According to DFT (r2SCAN), AgCr2Te4 in Fd-3m has a site magnetic moment (max.) of 3.14 μ_B, a magnetic polarization J of 0.35 T, an absolute DOS spin polarization at EF of 24 % and a lowest energy among non-FM spin configurations, referenced to FM of 35 meV per magnetic atom.
At the hybrid DFT (HSE06) level, AgZnGaTe3 in C222_1 shows a theoretical VBM–CBM gap of 1.39 eV.
At the DFT (r2SCAN) level, Fe4Al3Si in P4/mmm shows a volume per atom of 11.9 Å^3/atom.
At the DD-r2SCANH with spin-orbit coupling level, Mg2ZnTe3 in Cc shows a theoretical VBM–CBM gap of 3.20 eV.